Simulation summary

monoclinic Al3Ga5N6As2 (No. 8); DFT (r2SCAN); density 5.131 g cm⁻³; mean NN distance 1.995 Å; lattice parameter along the a axis 11.08 Å; unit-cell parameter b 3.353 Å; c 11.77 Å; β (conventional cell) 100.8 °
tetragonal CrTi4C2N3 (No. 107); PBEsol+DMFT (remark: not the ground state); largest screened d-shell local moment in the paramagnetic phase 1.193 μ_B; largest instantaneous d-shell magnetic moment 2.170 μ_B; mass enhancement m*/m 2.073
orthorhombic SnHgK2S2Te2 (No. 42); DFT-LDA; N(E) within ~0.2 eV of E_F 0.127 states/eV per atom
monoclinic TiPbAs2O8 (No. 12), ε_biax = +4.5% in the (010) plane; SevenNet-l3i5 (machine-learned potential); total energy per atom referenced to zero strain 15.99 meV/atom; direction-averaged in-plane stress σ_ip (positive for tension) 3.671 GPa
cubic KNiCl3 (potassium nickel trichloride) (No. 221); DFT (PBEsol) (remark: not the ground state; doubtful); N(E) within ~0.2 eV of E_F 0.303 states/eV per atom; polycrystalline shear modulus in the Voigt-Reuss-Hill approximation 27.36 GPa; E_VRH 70.01 GPa; C11 92.78 GPa; C12 32.96 GPa; C44 25.78 GPa
cubic WCoBa2O6 (No. 225); SevenNet-l3i5 (machine-learned potential); C11 88.84 GPa; C12 138.7 GPa; C44 69.28 GPa
monoclinic C7H5P (No. 7); HISS+SOC; calculated E_g^dir 4.224 eV
monoclinic MoSnSe3Te (No. 6); SOGGA11; calculated band gap 0.0 eV
chalcopyrite zinc silicon arsenide, under uniaxial strain of +1.2% in the [001] direction; hybrid DFT (HSE06); atomic volume 22 Å³/atom
tetragonal TiRu4Nb3 (No. 139); hybrid DFT (HSE06); calculated band gap 0.0 eV
trigonal SnNb2Ba3O9 (No. 164), ε_biax = +1% in the (10-10) plane; DFT (PBEsol); N(E) within ~0.4 eV of E_F 0.285 states/eV per atom; total energy per atom referenced to zero strain 2.363 meV/atom; direction-averaged in-plane stress σ_ip (positive for tension) 2.978 GPa
cubic Al2Pd (No. 225); HSEsol; N(E) within ~0.2 eV of E_F 0.318 states/eV per atom; mean Fermi velocity ⟨v_F⟩ 12.84 10⁵ m/s